Simulation summary

CdZn2SeTe2 in Cm, +1.2% biaxial strain in the (010) plane; PET-OMat-S (machine-learned potential); E<sub>strain</sub> 2.187 meV/atom; half-trace of the in-plane stress tensor (compression negative) 0.974 GPa
CuAu-ordered Ga<sub>2</sub>AsP in P-4m2, no. 115, +3% biaxial strain in the (001) plane, other dimensions held; DFT-PBEsol; E<sub>strain</sub> 20.04 meV/atom; half-trace of the in-plane stress tensor (compression negative) 4.653 GPa
Cd3SeTe2 in P3m1, +0.5% uniaxial strain along [1-100]; DFT-PBE; E<sub>strain</sub> 0.070 meV/atom; longitudinal stress in uniaxial tension (+) or compression (−) 0.191 GPa
WS<sub>3</sub> in Pm-3m, no. 221, +1.5% biaxial strain in the (001) plane; GFN1-xTB (tight binding); E<sub>strain</sub> 9.592 meV/atom; half-trace of the in-plane stress tensor (compression negative) 3.813 GPa
SnSi3C2Ge2 in Pmm2, -0.75% uniaxial strain along [010]; PET-OMAD-S (machine-learned potential) (remark: doubtful: it relaxed to a cell whose proportions differ from the given one's by over 8%); E<sub>strain</sub> 0.347 meV/atom; longitudinal stress in uniaxial tension (+) or compression (−) -0.886 GPa
In<sub>2</sub>Ga<sub>2</sub>AlAs<sub>5</sub> in R3m, no. 160, +1% biaxial strain in the (0001) plane; GFN1-xTB (tight binding); E<sub>strain</sub> 1.485 meV/atom; half-trace of the in-plane stress tensor (compression negative) 0.955 GPa
CoFe in P-6m2, no. 187, -1.5% biaxial strain in the (0001) plane; MEAM (force field); E<sub>strain</sub> 5.732 meV/atom; half-trace of the in-plane stress tensor (compression negative) -5.546 GPa
Ru<sub>3</sub>CoAl<sub>6</sub> in P3m1, no. 156, +0.5% uniaxial strain along [1-100]; SevenNet-l3i5 (machine-learned potential); E<sub>strain</sub> 0.127 meV/atom; longitudinal stress in uniaxial tension (+) or compression (−) 0.525 GPa
MnFe4 in I4/mmm, -1% biaxial strain in the (001) plane; MEAM (force field) (remark: doubtful: it relaxed to a cell whose proportions differ from the given one's by over 8%); E<sub>strain</sub> 0.941 meV/atom; half-trace of the in-plane stress tensor (compression negative) -1.326 GPa
SiGe in Pmma, no. 51, -0.5% biaxial strain in the (001) plane; PET-OMat-S (machine-learned potential); E<sub>strain</sub> 0.470 meV/atom; half-trace of the in-plane stress tensor (compression negative) -0.688 GPa
Rb2AgCrF6 in Fm-3m, -2% uniaxial strain along [110]; SevenNet-0 (machine-learned potential); E<sub>strain</sub> 0.737 meV/atom; longitudinal stress in uniaxial tension (+) or compression (−) -0.688 GPa
Pb<sub>2</sub>SeTe in P4mm, no. 99, +1% uniaxial strain along [001], other dimensions held; MACE-MPA-0 (machine-learned potential); E<sub>strain</sub> 0.612 meV/atom; longitudinal stress in uniaxial tension (+) or compression (−) 0.573 GPa
SnGe in Imm2, no. 44, -0.5% biaxial strain in the (001) plane; GFN1-xTB (tight binding); E<sub>strain</sub> 0.343 meV/atom; half-trace of the in-plane stress tensor (compression negative) -0.415 GPa
Ni4B3 in C2/c, +1% biaxial strain in the (100) plane; CHGNet 0.3.0 (machine-learned potential); E<sub>strain</sub> 0.538 meV/atom; half-trace of the in-plane stress tensor (compression negative) 0.995 GPa
CoNi<sub>4</sub>Si<sub>10</sub> in Immm, no. 71, +2.4% biaxial strain in the (001) plane, other dimensions held; PET-OMat-S (machine-learned potential); E<sub>strain</sub> 14.99 meV/atom; half-trace of the in-plane stress tensor (compression negative) 7.349 GPa
GeSi<sub>2</sub>O<sub>6</sub> in C222, no. 21, +1.5% uniaxial strain along [010]; rigid-ion Morse (force field); E<sub>strain</sub> 1.117 meV/atom; longitudinal stress in uniaxial tension (+) or compression (−) 1.620 GPa